Simulation summary

1. non-crystalline SiO2 with 4.1 surface OH groups per square nanometer, reaction O-H* + Ru(dmbd)(CO)3 → O-Ru(CO)3(dmbd·H)* (Ru(dmbd)(CO)3 = tricarbonyl(2,3-dimethylbutadiene)ruthenium) at a full inhibitor layer of (dimethylamino)trimethylsilane (bound by SiMe3(NMe2) + H* → SiC3H9* + C2H7N; 2.8 per nm²), at a gas pressure of 10 Pa, in a 1.45 nm² simulation cell: transition-state theory on r2SCAN+rVV10 (remark: not checked against measurements; a higher saddle may lie on the way; one patch of a glass that a learned potential made; the slab has a lower form; with estimated vibrations) Arrhenius activation energy for reaction from the adsorbed state (250 °C) 3.58 eV, log10(A / s⁻¹) for the reaction from the adsorbed state at 250 °C 11.1, common logarithm of the forward reaction rate coefficient (per second, from the adsorbed state) at 250 °C -23.5, log10 of the reverse rate constant in s⁻¹ at 250 °C -3.2, log10 of the fraction of impinging molecules that react at 250 °C -37.6
2. AbC CbA-stacked bilayer HfS2 with antiparallel layer orientation, εxx = εyy = -2%, atomic planes listed from the bottom, A/B/C for anions and a/b/c for cations: r2SCAN+rVV10 (remark: not checked against measurements) total energy minus that of the AbC AcB-stacked structure 60.63 meV per unit cell, perpendicular distance between facing atomic planes of neighbouring layers 3.576 Å
3. the reaction Al(CH3)2* + RuF5* → Al(CH3)2F* + RuF4* on Al-terminated RuAl(100): r2SCAN+rVV10//rev-vdW-DF2 (remark: the same calculation in rev-vdW-DF2 missed its lab check; a lower minimum lies just before the saddle) energy barrier measured from the isolated adsorbed reactants 0.38 eV
4. splitting of adsorbed cyclo[CH(SiI2)CHCHCHCH] into surface-bound cyclopentadienyl and SiI2 on the silicon-terminated (210) face of TiSi (lattice constants b < c < a): r2SCAN+rVV10//rev-vdW-DF2 (remark: not checked against measurements; a bond is so stretched that an adsorbate may be little more than its pieces) ΔE of reaction with adsorbates at infinite separation -0.31 eV
5. 8-formula-unit anatase TiO2 cell containing 1 Y_Ti and 1 Cl_O, space group Cm, lowest-energy configuration sampled, fully relaxed at zero pressure: HSE06 on r2SCAN+rVV10 geometries (remark: not checked against measurements; functionals give different space groups) calculated band gap 3.87 eV
6. Al3O3N with an amorphous structure, reaction Al-O + H2O → Al-OH + H-O of one molecule with one Al-O bond, at one 1.72 Å bond picked as typical, with the attacked Al bonded to 3 O and 1 N, and the leaving O to 3 Al at angles of 109° and 144° to the bond, at the transition state: r2SCAN+rVV10 (remark: a learned potential made the glass; other bonds change too; the attacked bond doesn't fully break) Al···O separation of the attacked centre and the leaving atom 1.83 Å, interatomic distance from the attacked Al center to the O of the reacting molecule 1.95 Å, O(molecule)–H(transferred) distance 1.06 Å, leaving O–transferred H separation 1.43 Å
7. non-crystalline Ta2O5 carrying 4.7 OH per nm² of surface, surface O atom (bonded to 3 Ta; 2.8 Å below the surface's top heavy atom): r2SCAN+rVV10 (remark: one small patch, and a learned potential made the glass; the surface is metastable, as it has a lower form) d_min(O–Ta) 2.05 Å, max. O-Ta bond distance 2.17 Å
8. slab model of the orthorhombic Pbcn Hf0.5Zr0.5O2 (100) surface (free-standing, 6 cation layers), uncapped, strained -3% along both in-plane axes, Hf and Zr each occupying every other cation plane, face indexed on a 4.9 × 5.7 × 5.2 Å lattice: r2SCAN on r2SCAN+rVV10 geometries (remark: not checked against measurements; the film left that phase as it relaxed, and what it became depends on the search) slab excess energy over the equally strained bulk, divided by the combined area of both faces 1.462 J m⁻², E − E_bulk(monoclinic P21/c, unstrained) 570.9 meV per cation, magnitude of the vacuum potential step across the slab 0.00 eV
9. amorphous InGaZnO4 (cooled at 270 K/ps), O atom (bonded to 1 In, 1 Ga and 1 Zn; to 2 In, 1 Ga and 1 Zn without the defect; 3.84 Å from the defect) at an O vacancy holding two H (charge 0; as two H on metals; the missing O was bonded to 2 Ga and 1 Zn; nearest metals Zn at 1.8 Å, Ga at 2.0 Å, Ga at 2.2 Å, In at 3.6 Å and Zn at 3.7 Å): HSE06 on r2SCAN geometries (remark: such values missed their lab check; a learned potential made the glass; includes a lasting rearrangement of the glass; the sign means little, as η is near 1) electric quadrupole coupling constant C_Q of the O-17 nucleus -2.80 MHz
10. single Cu adatom on the Ru_0.75Ag_0.25 top layer of Ru(0001): transition-state theory on r2SCAN+rVV10 with PBEsol's prefactor (remark: not checked against measurements; the slab's magnetism may be an artefact; the added element's arrangement is assumed) surface-diffusion hop rate per path, lowest-barrier direction, 25 °C 41000 s⁻¹, surface-diffusion hop rate per path, lowest-barrier direction, 100 °C 1.5e+06 s⁻¹, surface-diffusion hop rate per path, lowest-barrier direction, 250 °C 8.6e+07 s⁻¹, surface-diffusion hop rate per path, lowest-barrier direction, 400 °C 8.2e+08 s⁻¹
11. Ta_Mo + H adatom pair in a suspended 2H-MoS2 monolayer: DFT-HSE06 (remark: the same atoms are lower as another defect; such sites, shapes and spins missed their lab check) net magnetic moment from spin at q = 0 0.0 Bohr magnetons, Ta–S bond length to the nearest neighbor (q = 0) 2.42 Å, net atomic charge of Ta from Bader analysis, charge state 0 1.85 e, H–S bond length to the nearest neighbor (q = 0) 1.35 Å, z(H) − z(outer atomic plane), charge state q = 0 1.26 Å, net atomic charge of H from Bader analysis, charge state 0 0.09 e
12. an adlayer of atomic Br on Mo/N-terminated β-Mo2N(001), 1.08 nm² cell: rev-vdW-DF2 Φ at 5.6 adsorbates per nm² 4.71 eV, mean Bader partial charge summed over each adsorbate, at 5.6 adsorbates per square nanometer -0.49 e, Φ at 6.5 adsorbates per nm² 5.04 eV, mean Bader partial charge summed over each adsorbate, at 6.5 adsorbates per square nanometer -0.46 e, Φ at 7.4 adsorbates per nm² 5.20 eV, mean Bader partial charge summed over each adsorbate, at 7.4 adsorbates per square nanometer -0.44 e